| formula | theory | remark | Ta-N distance in the transition state (breaking bond) [Å] | magnitude of the transition state's imaginary frequency (rigid slab) [cm-1] | net Bader charge on the adsorbate in the transition state [e] | zero-point correction to the forward barrier [eV] |
|---|---|---|---|---|---|---|
| reaction Ta(NH2)Cp(CO)2* → TaCp(CO)2* + NH2* on N-terminated ε-TaN(10-11) | rev-vdW-DF2 | further bonds break past the saddle | 2.98 | 163 | -1.69 | -0.05 |